{"compound": "Li₃Mg₂ZnAs₃", "space_group": "I4̄m2, no. 119", "method": "DD-RSH-CAM with spin-orbit coupling", "calculated DD-RSH-CAM minimum direct gap minus fundamental gap [eV]": 0.36}
{"compound": "AgO₂", "space_group": "P4₂/mnm, no. 136", "method": "DFT (r2SCAN)", "heat of formation [eV atom⁻¹]": 0.27}
{"compound": "ordered Hf₀.₅Ti₀.₅O₂", "space_group": "Pbcn, no. 60", "method": "DFT (r2SCAN)", "magnetic moment per atom [Bohr magnetons per atom]": 0.00}
{"compound": "Zr₂MoC₃", "space_group": "Immm, no. 71", "method": "DFT (r2SCAN)", "bulk modulus [GPa]": 266}
{"compound": "Ca₂AgN", "space_group": "P2₁/m, no. 11", "method": "DFT (r2SCAN)", "average volume per atom [A^3/atom]": 20.2}
{"compound": "ZnBe3Se4", "space_group": "I-42m", "system": "carriers: holes", "method": "PBEsol, with HSE06's band energies", "hole mobility along the highest-mobility axis (full matrix elements) [cm2/V·s]": 160, "μ_h ⊥ c (tetragonal, trigonal or hexagonal) [cm2/V·s]": 160, "c-axis hole mobility (tetragonal, trigonal or hexagonal crystal) [cm2/V·s]": 130, "hole mobility weighted by the density-of-states effective mass to the power 3/2 [cm2/V·s]": 67, "hole momentum relaxation time [fs]": 54, "p-type Seebeck coefficient magnitude predicted by that model for 10¹⁸ carriers/cm³ [μV/K]": 410}
{"compound": "Rb2Zn3SnTe6", "space_group": "C2/c", "system": "temperature: 300", "method": "Boltzmann equation in PET-MAD, on a structure that the potential relaxed and DFT didn't", "average phonon broadening relative to mode frequency at 300 K from the BTE with a machine-learning force field [%]": 14.16}
{"compound": "HfZrRuPtSb₂", "space_group": "Pmm2, no. 25", "method": "DFT (r2SCAN)", "calculated E_g [eV]": 1.14}
{"compound": "Ca₂CrRe₂O₁₂", "space_group": "P2₁, no. 4", "method": "DFT (r2SCAN)", "magnetic moment per atom [Bohr magnetons per atom]": 0.00}
{"compound": "SrCaTa3NbSi8O28", "space_group": "P1", "method": "DFT (r2SCAN)", "Young modulus [GPa]": 128}
{"compound": "SrSc2S4", "space_group": "Pnma", "method": "r2SCAN+rVV10", "calculated Kane energy parameter of the lowest vertical band-to-band transition [eV]": 0.00}
{"compound": "ThMg₄As₄", "space_group": "R3̄m, no. 166", "method": "r2SCAN+rVV10", "ρ_calc [g/cm3]": 5.15, "energy above the convex hull of competing phases [meV atom⁻¹]": 46, "cohesive energy [eV atom⁻¹]": 3.81}